Simulation summary

[transition-state theory on ωB97M-V//r2SCAN+rVV10] OH-terminated amorphous Al₂O₃ (7.2 OH nm⁻²), HfCl4 adsorbed on a full inhibitor layer of bis(dimethylamino)dimethylsilane (bound by SiMe2(NMe2)2 + H* → SiC4H12N* + C2H7N; 1.8 per nm²), supercell area of 1.11 nm² (remark: not checked against measurements; one patch of a glass that a learned potential made; the slab has a lower form; with estimated vibrations): Arrhenius parameter Ea of molecular desorption at 250 °C = 1.67 eV, log10 of the rate constant for non-dissociative desorption in s⁻¹ at 150 °C = -1.2, log10 of the rate constant for non-dissociative desorption in s⁻¹ at 250 °C = 2.6, log10 of the rate constant for non-dissociative desorption in s⁻¹ at 350 °C = 5.2
[r2SCAN] peroxide O-O bond arising from self-trapping of holes (net charge +2) in InGaZnO₄ glass cooled at 3 K ps⁻¹, average over sites at the VBM (remark: a learned potential made the glass; not checked against measurements, and a related check on crystals missed): (2+/0) defect level below the bottom of the conduction band = 1.45 eV, (2+/0) defect level above the top of the valence band = 0.03 eV
[r2SCAN-D4/SMD//B3LYP-D4] the aqueous cleavage of the Si-O bond of Si(OSiH3)2(OCH3)-OSiH3 (a cluster model of SiO2) by HF with H3O⁺, 3 further explicit waters, etchant at 1 mol/L, its parts already together, associative path (remark: this method missed its lab check): G_rel of the product complex (25 °C, reference: infinitely separated reactants) = 23.4 kJ mol⁻¹
[r2SCAN+rVV10] polar orthorhombic (Pca21) Hf₀.₅Zr₀.₅O₂ with Pb on 3.12% of the cation sites and compensating vacancies on 1.56% of the O sites, zero external stress, random alloy modelled by one Zr₁₆Hf₁₅PbO₆₃ SQS (remark: not checked against measurements): polycrystalline bulk modulus in the Hill approximation = 205 GPa, arithmetic mean of the Voigt and Reuss shear moduli = 108 GPa
[binary-encounter-Bethe (BEB) theory on Hartree-Fock orbitals with an ωB97M-V threshold] gaseous BaF2, name: barium difluoride (remark: not checked against measurements; too low, as an outer core shell is left out): rate coefficient for ionization by electron impact (Maxwell–Boltzmann distribution, k_BT_e = 2 eV) = 1.2e-16 m³/s, rate coefficient for ionization by electron impact (Maxwell–Boltzmann distribution, k_BT_e = 3 eV) = 1.1e-15 m³/s, rate coefficient for ionization by electron impact (Maxwell–Boltzmann distribution, k_BT_e = 5 eV) = 7.3e-15 m³/s, rate coefficient for ionization by electron impact (Maxwell–Boltzmann distribution, k_BT_e = 10 eV) = 3.9e-14 m³/s
[RPBE//rev-vdW-DF2] Ru(C6H6)(chd) adsorbed on Ru(0001), chd: 1,3-cyclohexadiene (remark: the same calculation in rev-vdW-DF2 missed its lab check): binding energy to the surface (negative if bound) = 0.20 eV, formation energy relative to Ru(s), CH₄(g) and H₂(g) = 15.53 eV
[r2SCAN] Ga₂O₃ in the amorphous phase, O atom (bonded to 3 Ga; 1.43 Å from the defect) at an O vacancy (charge +2; the missing O was bonded to 3 Ga; nearest metals Ga at 1.9 Å, Ga at 2.1 Å, Ga at 2.3 Å, Ga at 3.0 Å and Ga at 3.1 Å) (remark: such values missed their lab check; a learned potential made the glass; includes a lasting rearrangement of the glass): electric quadrupole coupling constant C_Q of the O-17 nucleus = 6.31 MHz, asymmetry ηQ of the quadrupole coupling tensor = 0.48
[ωB97M-V without VV10//ωB97X-D3(BJ)] gaseous GeFCl, name: chlorofluorogermylene: magnitude of the dipole moment = 2.48 D